| crystal | space group | case | functional | remark | DOS within ~0.4 eV of EF [states/eV per atom] |
|---|---|---|---|---|---|
| ordered Hf0.5Zr0.5N | P-6m2, no. 187 | P-6m2 site ordering, fraction of unlike pairs = 50% | PBE | doubtful: the k-mesh, or the interpolation on it, may be too coarse | 0.251 |